compound & symmetry & case & functional & remark & ΔEf [eV] \\
\hline
hexagonal Sr4PtAu3As4 & P6_3/mmc, No. 194 & neutral interstitial H, 24-site supercell, all Δμ = 0 relative to the elemental phases & SevenNet-0 (machine-learned potential) & - & 0.0 \\
rhombohedral GeSi4 & R3m, No. 160 & neutral missing Si atom (site 7 of 8), 30-atom supercell, Ge-rich conditions & r²SCAN & doubtful: it includes the strain energy of another functional's geometry & 4.2 \\